Formula & Symmetry & System & Method & Remark & Result \\
\hline
NbRh & - & film, in (001) orientation,, about 11 Å thick, with Zr for the outermost Nb & HISS & - & average DOS within approximately ±0.2 eV of the Fermi level 0.608 states/eV per atom \\
Ag$_{2}$CuIn$_{4}$ & C2/m & (110) facet, 4.1 Å film & BEEF-vdW & - & work function φ 4.2 eV \\
Pd$_{5}$Sn$_{7}$ & I4mm & point defect V$_\text{Pd}^{0}$ (5-fold site), 36-atom cell & DFT-r2SCAN & - & average outward displacement of the defect's nearest neighbors -0.229 Å; maximum change in position of a host atom 0.303 Å \\
CoAg3Al3 & R3m & (11-20) surface, 4.3 Å film & PBEsol+DMFT & - & highest long-lived on-site d-electron moment in the paramagnetic (PM) phase 1.183 μ_B; maximum instantaneous local moment of a d shell 1.676 μ_B; m*/m$_{band}$ 2.873 \\
BaGa & P6$_{3}$/mmc & point defect Ga$_\text{Ba}^{0}$, 24-atom cell & DFT-HSE06 & doubtful & average DOS within approximately ±0.4 eV of the Fermi level 0.603 states/eV per atom \\
As$_{4}$HfTi$_{4}$Zr$_{3}$ & Amm2 & - & DFT-HSE06 & - & heat of formation -1.1 eV/atom \\
KCO2H & Cmcm & (100) surface, 11.7 Å film & DFT-PBEsol & - & ionization potential (IP) 6.8 eV \\
ScZr4 & C2/m & - & r2SCAN+SOC & - & average DOS within approximately ±0.4 eV of the Fermi level 1.384 states/eV per atom \\